formula	symmetry	system	functional	remark	result
sodium iron bromide (Na2FeBr4)	No. 65	Cl substituting for Br (Cl_Br) (4-fold site), 1 in 16	r2SCAN+rVV10	-	net spin magnetisation per cell 16 Bohr magnetons; largest local magnetic moment (spin contribution) 3.628 Bohr magnetons
PdIn	Pm-3m	Si substituting for In, 1 in 16	HSEsol	-	density of states within about 0.4 eV of the Fermi energy 0.275 states/eV per atom
Ti6CN2	No. 136	-	PET-MAD-S 1.6 (machine-learned potential)	without LO-TO splitting	highest-frequency Γ mode without LO–TO splitting 650 cm-1
ScBiSb2Se6	-	neutral Se vacancy (site 6 of 6) in a sheet, 20-atom cell	DFT-PBEsol	doubtful	VBM depth below vacuum 4.79 eV
MgPt5Ag2 intermetallic	No. 12	neutral Mg vacancy (V_Mg), 32-atom cell, from the pure elements	DFT-r2SCAN	-	formation enthalpy 3.11 eV
RbNa2Bi	Fm-3m	(110) surface, 8.5 Å film	DFT-r2SCAN	-	γ_surf 0.37 J/m^2
Hf2WAl3	R-3m	Si substituting for Al, 1 in 12	HISS+SOC	-	density of states within about 0.4 eV of the Fermi energy 0.387 states/eV per atom
Au	Fm-3m	-	DFT-PBEsol	-	density of states within about 0.2 eV of the Fermi energy 0.284 states/eV per atom; ⟨v_F⟩ 13.37 10⁵ m/s
tantalum tungsten nitride (TaWN2)	No. 36	(110) surface plane, 4.1 Å film	r2SCAN+SOC	-	density of states within about 0.2 eV of the Fermi energy 0.541 states/eV per atom
A15 PtCr3	-	Sn substituting for Pt (Sn_Pt), 12.5% Sn	DFT-HSE06	-	density of states within about 0.4 eV of the Fermi energy 0.813 states/eV per atom
Ni9Si2Sb	No. 123	neutral Sb vacancy (V_Sb), 48-atom cell	HISS	-	density of states within about 0.4 eV of the Fermi energy 0.443 states/eV per atom
Ti6AlCdP	P-62c	-	rMS-RPBEl	-	atomic volume 16.9 Å³/atom